Calculated properties

Within DFT-r2SCAN, In1 Pd6 Sb1 (space group P-6m2) is found to have a cell volume per atom of 16.1 Å³/atom.

Ge1 Si2 Sr5 (space group I4/mcm) was studied in DFT-r2SCAN, where its interband imaginary permittivity ε″ at 3 eV equals 11 and its interband imaginary permittivity ε″ at 5 eV equals 5.2.

C6 La1 Y2 (space group C2/m) was studied in DFT-r2SCAN, where its average atomic basin volume of lanthanum from Bader analysis equals 20.2 Å³, its average atomic basin volume of yttrium from Bader analysis equals 13.9 Å³ and its average atomic basin volume of carbon from Bader analysis equals 14.4 Å³.

Within r²SCAN+rVV10, Cl8 Cu1 H2 Pu1 (space group P-1) is found to have a calculated minimum direct band gap of 1.02 eV and a calculated electronic band gap Eg with SOC included of 0.88 eV.

Within DFT-r2SCAN, Co5PtAl6 (space group Cmmm) is found to have a Pt local moment of -0.04 μB.

Br1 Eu4 H1 N2 (space group R-3m) was studied in DFT-r2SCAN, where its cell volume per atom equals 19.8 Å³/atom.

AuSCl5 (space group P21/c) was studied in r²SCAN+rVV10 shifted to the HSE06 gap, where its refractive index along the b axis at 589 nm equals 2.08, its index of refraction at 589 nm for light polarized 40° from the c-axis equals 2.25 and its refractive index at 589 nm in a direction 14° from the a axis equals 2.54.

Within r²SCAN+rVV10, CaLa3Se4 (space group Pm-3m) is found to have a density of states at the Fermi level of 0.47 per eV per atom.

Cu2 In1 La1 Sn1 (space group P4/nmm) was studied in DFT-r2SCAN, where its Sn 5p electron count per atom (filled states) equals 3.2 and its tin 5p band centre (filled states only, Fermi level at zero) equals -2.59 eV.

Within DFT-r2SCAN, Ga4 O8 Pb1 Sr1 (space group Imm2) is found to have a b-axis hole effective mass of 2.0 m_0, an effective hole mass parallel to a of 7.3 m_0 and a hole eff. mass (c direction) of 13 m_0.

Within DFT-r2SCAN, Ge1 La1 Pt2 (space group Pnma) is found to have a cell volume per atom of 20.0 Å³/atom.

Within DFT-r2SCAN, Au1 Ga1 Mg1 Y1 (space group F-43m) is found to have an average atomic basin volume of yttrium from Bader analysis of 15.3 Å³, an average atomic basin volume of magnesium from Bader analysis of 6.5 Å³, an average atomic basin volume of gold from Bader analysis of 32.3 Å³ and an average atomic basin volume of gallium from Bader analysis of 27.2 Å³.

Within DFT-r2SCAN, Cr1 Cs2 H6 Na1 (space group P-3m1) is found to have an EFG tensor eigenvalue Vzz for Cs of 8.17 ×10²¹ V/m², a Cs quadrupolar asymmetry parameter ηQ of 0.00, a Cs quadrupolar coupling constant CQ (absolute value) of 0.678 MHz, a highest Cs NQR frequency of 0.145 MHz, an EFG tensor eigenvalue Vzz for Na of -2.35 ×10²¹ V/m² and a Na quadrupolar asymmetry parameter ηQ of 0.00.

Within r²SCAN+rVV10, Rb2ZnSiTe4 (space group I-42m) is found to have an energy above hull (E_hull) of 0.0 meV per atom, an E_coh of 3.01 eV/atom, a theoretical density of 4.86 g/cm3 and a formation enthalpy with spin-orbit coupling of -0.736 eV/atom.

Sr3Zn2In9 (space group Immm) was studied in DFT-r2SCAN, where its Sr 4d contribution to N(EF) in states per eV per Sr atom equals 0.39, its Zn 3d contribution to N(EF) in states per eV per Zn atom equals 0.008, its In 5s contribution to N(EF) in states per eV per In atom equals 0.084 and its In 5p contribution to N(EF) in states per eV per In atom equals 0.28.

Within DFT-r2SCAN, MgPt6Sn (space group P4/mmm) is found to have a mean Bader charge on magnesium atoms of 1.66 e, a mean Bader charge on platinum atoms of -0.48 e and a mean Bader charge on tin atoms of 1.24 e.

Fr1 H4 N2 O2 P1 (space group P43212) was studied in DFT-r2SCAN, where its mean Bader charge on francium atoms equals 0.91 e, its mean Bader charge on phosphorus atoms equals 3.74 e, its mean Bader charge on oxygen atoms equals -1.58 e, its mean Bader charge on nitrogen atoms equals -1.59 e and its mean Bader charge on hydrogen atoms equals 0.42 e.

Within DFT-HSE06, Sr3Fe2GeO9 (space group P-3m1) is found to have a calculated energy gap for one spin direction of 2.37 eV.

Within r²SCAN + spin-orbit coupling, tetragonal Na3SbS4 (space group P-421c) is found to have a spin-splitting energy ΔE (VB) of 0.00 meV and a spin splitting of the conduction band of 0.00 meV.

Cl4 Mg1 Sr1 (space group I41/a) was studied in r²SCAN+rVV10, where its mean Bader charge on strontium atoms equals 1.65 e, its mean Bader charge on magnesium atoms equals 1.73 e and its mean Bader charge on chlorine atoms equals -0.85 e.

Cu2 Na2 S4 U1 (space group C2/m) was studied in DFT-r2SCAN, where its EFG tensor eigenvalue Vzz for Na equals 0.53 ×10²¹ V/m², its Na quadrupolar asymmetry parameter ηQ equals 0.46, its Na quadrupolar coupling constant CQ (absolute value) equals 1.34 MHz, its highest Na NQR frequency equals 0.693 MHz, its EFG tensor eigenvalue Vzz for Cu equals 1.10 ×10²¹ V/m² and its Cu quadrupolar asymmetry parameter ηQ equals 0.80.

Within DFT-r2SCAN, HfSi2 (space group Fddd) is found to have a mean Bader charge on hafnium atoms of 1.39 e and a mean Bader charge on silicon atoms of -0.69 e.

Within DFT-r2SCAN, Mo2 Pt5 Rh2 (space group C2/m) is found to have an interband imaginary permittivity ε″ at 0.5 eV of 135, an interband imaginary permittivity ε″ at 0.75 eV of 94, an interband imaginary permittivity ε″ at 1 eV of 73, an interband imaginary permittivity ε″ at 1.25 eV of 62, an interband imaginary permittivity ε″ at 1.5 eV of 62 and an interband imaginary permittivity ε″ at 2 eV of 48.

Mn1 O7 P2 (space group P-1) was studied in r²SCAN + spin-orbit coupling, where its anisotropy constant K equals 0.028 MJ/m³, its magnetic anisotropy energy (MAE) equals 0.021 meV per magnetic atom and its net spin magnetization equals 0.29 T.

Within DFT-r2SCAN, Ag1 Al6 (space group R-3m) is found to have a real part of the dielectric function at 633 nm of -46 and an imaginary part of the relative permittivity at 633 nm of 31.

Within DFT-r2SCAN, Rh12 Ti3 V1 (space group P4/mmm) is found to have an interband imaginary permittivity ε″ at 0.5 eV of 37, an interband imaginary permittivity ε″ at 0.75 eV of 38, an interband imaginary permittivity ε″ at 1 eV of 58, an interband imaginary permittivity ε″ at 1.25 eV of 49, an interband imaginary permittivity ε″ at 1.5 eV of 59 and an interband imaginary permittivity ε″ at 2 eV of 50.

Within DFT-r2SCAN, C4 O12 Rb1 Zn3 (space group R32) is found to have an O 2p electron count per atom (filled states) of 4.8 and an oxygen 2p band centre (filled states only, Fermi level at zero) of -3.51 eV.

Within DFT-r2SCAN, HoMnGe (space group Pnma) is found to have an average atomic basin volume of holmium from Bader analysis of 17.0 Å³, an average atomic basin volume of manganese from Bader analysis of 16.2 Å³ and an average atomic basin volume of germanium from Bader analysis of 25.3 Å³.

ordered ScSe0.8S0.2 (space group I4/m) was studied in DFT-r2SCAN, where its interband imaginary permittivity ε″ at 0.5 eV equals 35, its interband imaginary permittivity ε″ at 0.75 eV equals 57, its interband imaginary permittivity ε″ at 1 eV equals 31, its interband imaginary permittivity ε″ at 1.25 eV equals 14, its interband imaginary permittivity ε″ at 1.5 eV equals 8.8 and its interband imaginary permittivity ε″ at 2 eV equals 3.9.

Ag8 In3 Sr3 (space group Immm) was studied in DFT-r2SCAN, where its unscreened plasma frequency equals 4.19 eV, its vF,rms equals 5.91 ×10⁵ m/s, its ρ0 × λ equals 18.3 ×10⁻¹⁶ Ω m², its minimum unscreened plasma frequency equals 4.05 eV, its maximum plasma frequency equals 4.44 eV and its ρλ product along the best axis equals 16.7 ×10⁻¹⁶ Ω m².

ordered LaCoSn0.5Si0.5 (space group P4mm) was studied in DFT-r2SCAN, where its unscreened plasma frequency equals 2.54 eV, its vF,rms equals 3.13 ×10⁵ m/s, its ρ0 × λ equals 26.4 ×10⁻¹⁶ Ω m², its minimum unscreened plasma frequency equals 1.42 eV, its maximum plasma frequency equals 2.94 eV and its ρλ product along the best axis equals 20.1 ×10⁻¹⁶ Ω m².

Within DFT-r2SCAN, Ge (germanium) (space group I4/mmm) is found to have a heat of formation of 0.10 eV/atom.